formula, space group, case, method, result
Mg6TeSe5, C2/m, -, PET-OMat-S (machine-learned potential), formation energy per atom -1.15 eV per atom
Zn3HgSe4, Pmm2, "ordered, space group Pmm2", HSE06, V/N 24.6 Å³ per atom